Simulation summary

crystal, symmetry, case, functional, calculated electronic band gap [eV]
Sc2Pd2Ga, Immm, "(100) surface, 4.3 Å film", HSE06, 0.0
In2Al3P2As3, C2, "(100) facet, 4.5 Å film", HSE06, 0.5
ZrCoBC, P4/nmm, -, HSE06, 0.0
LiHf2N3, C2/m, -, LDA, 1.9
Hf2TiGa2, P4/mbm, "(100) facet, 10.4 Å film", HSE06, 0.0
BaIrAs2, -, "(001) film, about 11 Å thick (on the ordered crystal's own axes), with Ru for the outermost Ir", HSE06, 0.0
La4GaSb, C2/c, "(100) facet, 12.3 Å film", rev-vdW-DF2, 0.0
Pt4Pd5Zn4, I4/m, "(110) facet, 20.5 Å film", HISS, 0.0
Zn4SSePoTe, I-4, -, M05-2X, 3.8
Fe4Co5Al3, Imm2, -, r²SCAN, 0.0
CsLaTeS, P1, -, r²SCAN, 2.2
Ba2Hf2ZrO8, C2/m, -, HSE06, 5.7
K2NaZnF6, -, "thin (110)-oriented layer, about 9 Å thick, with Cl for the outermost F", HSE06, 0.0
Bi2AsSe, R-3m, "(11-20) facet, 10.2 Å film", SOGGA, 0.0
Zr6GeSb2, P-62m, "(10-10) facet, 19.5 Å film", r2SCAN+SOC, 0.0
CaLa2As2, P4/mbm, -, HSE06, 0.0
NiAg3Al, Cm, -, PBEsol+DMFT, 0.0
ScRh3, Pm-3m, "(311) facet, 5.8 Å film", HSE06, 0.0
Mg2PtAl, P6_3/mmc, "(0001) facet, 12.9 Å film", PBEsol, 0.0
AgAl4, I4/mmm, "(101) surface, 11.4 Å film", mBEEF, 0.0
ZrS2Br2, P-1, "two-dimensional (2D) nanosheet, 2 layers", HSE06+D3(BJ), 2.4
Zr2Co2Al, Immm, -, HISS, 0.0
Ti3WIr2, -, "thin (110)-oriented layer, about 9 Å thick ({110} on the underlying cubic axes), with Rh for the outermost Ir", PBEsol, 0.0
Nb3MoCo4Si4, Pm, -, HSE06, 0.0
InTaO4, Cmmm, "(100) facet, 6.8 Å film", HSE06, 3.2
Fe3Ni2, Pmna, "(001) facet, 11.3 Å film", HSE06, 0.0
Ta2Pt2AlIn, P-4m2, -, DD-r2SCANH, 1.2
Ta3NbPt12, Fmm2, -, HSE06, 0.0
Fe5Pt3PdNi, P4mm, "(110) facet, 3.8 Å film", HSE06, 0.0
FeRuAl6, Pmn2_1, -, LDA, 0.0
Hg2SeTe, I-42m, -, r2SCANh, 0.2
BaLaNO, Pca2_1, "(100) facet, 11.1 Å film", HSE06, 1.4